molybdenum sesquisulfide (space group P2₁/m) (under biaxial strain of -1.2% in the (100) plane) was studied in GGA-PBE, where its DOS within ~0.2 eV of EF equals 0.434 states/eV per atom, its E_strain equals 3.555 meV/atom and its average in-plane stress (tensile positive) equals -2.725 GPa.
Within SCAN, SbNbS4 (space group P3m1) is found to have a DOS within ~0.2 eV of EF of 0.593 states/eV per atom.
Ti2NbCN2 (space group P-3m1) (-3% biaxial strain in the (0001) plane) was studied in GGA-PBEsol (remark: doubtful: the k-mesh, or the interpolation on it, may be too coarse), where its DOS within ~0.2 eV of EF equals 0.370 states/eV per atom.
Within GGA-PBE, the Fe-Co-Ni compound Fe₆CoNi (space group P4/mmm) (lattice parameters set to Fe₆PtNi values) is found to have a DOS within ~0.2 eV of EF of 0.831 states/eV per atom, a spin polarisation of the electronic states near the Fermi level of -55.30 % and a maximum local spin moment of 2.730 Bohr magnetons.